Q: What does DFT (r2SCAN) give for a Ga atom (bonded to 4 O; 2.29 Å from the defect) at interstitial H (charge +1; as a hydroxyl; nearest metals Ga at 2.3 Å, In at 2.6 Å, Ga at 2.8 Å, Ga at 2.8 Å and Ga at 2.9 Å) in amorphous 1:2:1 indium-gallium-zinc oxide (remark: not checked against measurements; a learned potential made the glass; without the cell's charged background, about 0.2 eV higher per unit of positive charge; with the core hole its sign may differ)?
A: The initial-state Ga 1s binding energy relative to the average for gallium in the defect-free film is 0.46 eV and the initial-state contribution to the Ga 1s binding energy shift, referenced to the same atom with no defect present is 0.52 eV.

Task: estimate the r2SCAN molecular dynamics result for the recoil ejection of F from the surface of fluorinated monoclinic HfO2(001), with 7.6 bridging F per nm², then modified (added HF: 0.9 per nm²) (PKA: outermost F with 1 F–Hf bond to the surface, direction: outward normal, cell: 1.06 nm², temperature: 0 K) (remark: not checked against measurements).
Answer: estimated outward kinetic energy E_k retained by the fluorine atom after ejection by a recoil of 8.604 eV 0.59 eV and estimated outward kinetic energy E_k retained by the fluorine atom after ejection by a recoil of 10.45 eV 2.42 eV

Q: What does r2SCAN+rVV10 give for the band of the O-H stretch of hydrogen-bonded OH bonded to Hf and two La (one mode per cell) at the reacting site before the step O-H* + O-HfCl3* → (O)2HfCl2* + HCl (earlier: HfCl4 binds at O-H and loses Cl as HCl) on hydroxylated hexagonal La₂O₃(0001) with 10.0 × 10¹⁴ OH per cm² (supercell cross-section 1.2 nm²) (remark: one of several forms of this termination)?
A: The average bond length for the stretching mode is 0.972 Å, the longitudinal Cartesian force constant between the bonded atoms is 44.5 eV/Å² and the H···O hydrogen bond distance is 2.09 Å.

Task: estimate the r2SCAN+rVV10 result for a surface O atom (bonded to Si, and to V of the adsorbate; 0.1 Å above the adsorbate-free surface's top heavy atom) beside the adsorbed product of the step O-VOCl2* + H2O → O-VCl2(OH)2* (earlier: VOCl3 binds at O-H and loses Cl as HCl) on α-cristobalite SiO₂(101) surface with 4.9 single silanol groups per nm² (adsorbed at an areal density of 0.61/nm²) (remark: the product may have lower forms).
Answer: d(O–Si) 1.63 Å and O–V bond length to the adsorbate 1.75 Å

Q: What does r2SCAN+rVV10 give for the reaction 1/2 F2(g) → F(surface) on O-modified Ir(111) (0.25 ML O in fcc threefold hollows, 2×2) with 23.6 F per nm² adsorbed (1.02 nm^2 surface supercell) (remark: this method missed its lab check; a rebuilt layer, which a real surface needn't reach)?
A: The avg. reaction energy, zero to current coverage is -2.11 eV and the coverage-averaged reaction energy, 15.7 nm⁻² → this coverage is -1.92 eV.

Task: estimate the ωB97M-V/SMD//B3LYP-D4 with no outer waters result for the uncharged aqueous species [NiBr₂(H₂O)₄] (octahedral structure, 2S + 1 = 3).
Answer: Ni IAO atomic charge 1.29 e, mean IAO charge of the coordinated bromine atoms -0.79 e, average IAO charge per water ligand 0.07 e, most positive IAO partial charge among the hydrogen atoms 0.431 e and spin population at the Ni center 1.75

Q: What does PBE0-D3(BJ)//ωB97X-D3(BJ) give for the gas-phase oxidative addition Rh(hfac)(CO)₂ + H₂ -> RhH₂(hfac)(CO)₂ (hfac = hexafluoroacetylacetonate) (hfac: hexafluoroacetylacetonate) (remark: the same calculation in ωB97M-V missed its lab check on transition metals' reaction enthalpies)?
A: The H(products) − H(reactants) at 298 K is 34.8 kJ/mol.

Q: What does r2SCAN+rVV10 on rescaled rev-vdW-DF2 geometries give for Al/Co-terminated CoAl(110) with O in a subsurface interstitial position (weakest-bound of 3 O_ads per cell (4.4 nm⁻²) taken to its lowest-energy O_sub site ≤ 2.15 Å deep, the rest remaining O_ads) (remark: the same calculation in rev-vdW-DF2 missed its lab check on pure metals; the slab may have a lower magnetic state)?
A: The energy difference ΔE with respect to O at the surface adsorption site is 1.73 eV.